Simulation summary

| formula | system | theory | remark | isotropic part of the ²⁹Si hyperfine tensor [MHz] | axial component b of the ²⁹Si hyperfine tensor (A∥ = a + 2b) [MHz] |
|---|---|---|---|---|---|
| 4H-silicon carbide | substitutional cadmium on the silicon site, 4H polytype, charge 0, spin 1, on the hexagonal site of Si, about Cs symmetry, nucleus: Si with 4 C at 1.85 to 1.89 Å, 1.85 Å from the atom with the most spin, mean of 2 alike | DD-PBE0 on HSE06 geometries | rough, as it's sensitive to the k-mesh; the isotropic part lacks core polarization | 11.6 | -0.80 |